GeSiO4 (#20) | DFT (LDA) | volume per atom: 13.2 Å³/atom
CdGeCl6 (#146), 2D form, N = 2 layers | HSE06@PBE (remark: doubtful) | ionization potential (IP): 8.73 eV
Bi4S3Se3 (#6), 2D form, thickness 1 layer | PBE0@PBE | ionization potential (IP): 6.14 eV
trigonal BaSi2 (#164), neutral Ba interstitial, in the silicon-rich limit, using a cell of 54 atoms | PET-OMat-S (machine-learned potential) | energy of formation: 4.92 eV
Mg2PBr (#160), (11-20)-oriented surface, slab thickness = 12.7 Å | SCAN | EA: 3.95 eV
half-Heusler CoZrSb (#216), neutral Co antisite on the Sb site, 24-atom supercell, elemental reference states | DFT-PBEsol | energy of formation: 4.56 eV
MoZrS4 (#187), Cl atom occupying a S lattice site (next to 3 Zr), 1 out of 16 | PET-OMat-S (machine-learned potential) (remark: doubtful: it includes the strain energy of another functional's geometry) | substitution energy E_sub: -1.13 eV
AlGa2As3 (#156) | DFT-PBE | lattice constant a: 4.072 Å | c lattice constant: 9.966 Å
TiHfO4 (#13), (001)-oriented surface, slab thickness = 7.7 Å | HSEsol | EA: 3.25 eV
NbTaC2 (#166), (11-20)-oriented surface, slab thickness = 9.5 Å | RPBE | WF: 3.73 eV
GeSi7 (#6) | PBEsol0 | calculated largest gap near E_F: 1.463 eV | calculated E_gap (HOMO-LUMO): 1.463 eV
CdAg2Li (#225) | PET-MAD-S 1.6 (machine-learned potential) | formation energy: -0.16 eV per atom
Cd3SeTe2 (#5), neutral Te vacancy, 24 atoms per supercell | DFT-PBEsol (remark: doubtful: the average over energy may be far from the value at the Fermi level itself, and can even change the other way) | DOS within ~0.4 eV of E_F: 0.028 states/eV per atom
WNbSe4 (#187) | PBE+D3(BJ) | DOS within ~0.4 eV of E_F: 0.398 states/eV per atom
PdNiSi4 (R-3m), (11-20) surface, 7.9 Å film | DFT-PBEsol | DOS within ~0.2 eV of E_F: 0.288 states/eV per atom
Ca2SrPBi (#123), (110)-oriented surface, slab thickness = 6.1 Å | DFT-PBE | ionization potential (IP): 3.82 eV
GaInS3 (#155), (10-10)-oriented surface, slab thickness = 3.7 Å | PBE+D4 | ionization potential (IP): 6.13 eV
ZnAgLi6 (#166), (10-10)-oriented surface, slab thickness = 6.5 Å | DFT-PBE | WF: 2.31 eV
AlInN2 (#122), (110)-oriented surface, slab thickness = 5.0 Å | DFT-PBE | EA: 4.34 eV
CoRuSi2, (001) slab, thickness of about 9 Å, with substitution of the outermost Ru by Ir | DFT-PBEsol | WF: 4.74 eV
WS2, neutral S vacancy in a sheet, in the sulfur-rich limit, using a cell of 36 atoms | PET-OMat-S (machine-learned potential) | energy of formation: 3.00 eV
Zn5S4Se (#8) | DFT-PBEsol | formation energy: -0.78 eV per atom
AlPdY (#157), neutral Pd vacancy (next to 3 Al and 6 Y), 27 atoms per supercell | DFT-PBEsol | DOS within ~0.4 eV of E_F: 0.687 states/eV per atom
Cd4Ag7Cu (#164) | DFT-PBE | volume per atom: 19.3 Å³/atom